Calculated properties

We ran HSEsol on the lanthanum yttrium nitride LaYN2 (P4/mmm, #123) and found that its calculated band gap is 0.48 eV.
We ran DFT (LDA) on the Cu-In compound CuIn4 (Ccce, #68) (remark: doubtful: it includes the strain energy of another functional's geometry) and found that its formation energy is -0.01 eV/atom.